At the r2SCAN molecular dynamics level, the recoil ejection of F from the surface of fluorinated bixbyite In2O3(111), with 10.1 F per nm² (F sitting 0.39 Å below the top atom, 2-fold coordinated to substrate In, one run after a 5.52 eV kick straight out along the normal, lateral cell area 1.78 nm², 0 K) shows a displacement of F along the outward surface normal after 7.39 fs of 0.54 Å, a displacement of F along the outward surface normal after 15.84 fs of 1.07 Å, a displacement of F along the outward surface normal after 24.3 fs of 1.51 Å, a displacement of F along the outward surface normal after 36.74 fs of 2.03 Å, a displacement of F along the outward surface normal after 51.71 fs of 2.55 Å and a displacement of F along the outward surface normal after 68.7 fs of 3.07 Å.
At the r2SCAN molecular dynamics level, the recoil ejection of F from the surface of H-terminated Si(110) (initially one H per surface Si) with 0.8 H atoms per nm² replaced by F (individual trajectory of fluorine recoiling perpendicularly outward from the very top of the slab, initial kinetic energy 7.016 eV, 1 F–Si bond to the surface, 0 K, 1.25 nm² cell) shows a displacement of F along the outward surface normal after 6.61 fs of 0.54 Å, a displacement of F along the outward surface normal after 14.26 fs of 1.06 Å, a displacement of F along the outward surface normal after 23.14 fs of 1.57 Å, a displacement of F along the outward surface normal after 33.64 fs of 2.05 Å, a displacement of F along the outward surface normal after 45.64 fs of 2.51 Å and a displacement of F along the outward surface normal after 60.64 fs of 3.00 Å.
At the r2SCAN molecular dynamics level, the recoil ejection of F from the surface of initially bare amorphous InGaZnO4, then modified (O replaced by 2 F: 0.9 per nm²) (kick along the outward normal to the F atom, which has 1 F-In and 1 F-Ga bonds to the surface and is outermost, 1.16 nm² cell at 0 K, one trajectory after a recoil of 6.613 eV) (remark: a learned potential made the glass) shows a displacement of F along the outward surface normal after 6.74 fs of 0.54 Å, a displacement of F along the outward surface normal after 14.35 fs of 1.07 Å, a displacement of F along the outward surface normal after 21.78 fs of 1.51 Å, a displacement of F along the outward surface normal after 32.32 fs of 2.04 Å, a displacement of F along the outward surface normal after 44.68 fs of 2.56 Å and a displacement of F along the outward surface normal after 58.57 fs of 3.07 Å.